Compound & Symmetry & Functional & Remark & Volume [Å³/atom] \\
\hline
CdZn$_4$SeS$_3$Te & C2 & SevenNet-l3i5 (machine-learned potential) & - & 23.7 \\
Ta$_{10}$Nb$_3$ & P$\bar{1}$ & DFT (r2SCAN) & - & 18.1 \\
chalcopyrite BeSiAs$_2$ & - & r²SCAN+D4 & - & 18.8 \\
KScTi2O6 & C2/c & r²SCAN+D3(BJ)-ATM & - & 15.6 \\
Cu2NiAu3Ag3In6 & R3 & PET-OMat-S (machine-learned potential) & - & 20.0 \\
Mn$_2$Fe$_2$Co & R3m & SevenNet-l3i5 (machine-learned potential) & - & 10.8 \\
MgTa$_2$Se$_3$S & Pmn2$_1$ & DFT (r2SCAN) & - & 19.9 \\
Hg3 S1 Se1 Te1 & Imm2, no. 44 & DFT (PBEsol) & doubtful: it relaxed to a cell whose proportions differ from the given one's by over 8% & 29.6 \\
FrLi$_2$As & Pmmn & PET-MAD-S 1.6 (machine-learned potential) & - & 27.6 \\
In$_2$Sb$_4$Te$_9$ & Cm & HSE06+D3 & - & 32.0 \\
Ti2Ru3Ni2Al3 & P4mm & DFT (r2SCAN) & - & 13.3 \\
Cd$_2$Al$_3$InO$_8$ & R$\bar{3}$m & DFT (r2SCAN) & - & 11.2 \\
Ag$_3$Cl$_5$ & C2/m & DFT (PBEsol) & - & 23.5 \\
FePd2Au & P4/mmm & EAM (force field) & - & 14.5 \\
AlTaS$_4$ & P2/m & r²SCAN+D3(BJ) & - & 20.2 \\
IrRu$_3$O$_8$ & R$\bar{3}$ & DFT (r2SCAN) & - & 9.6 \\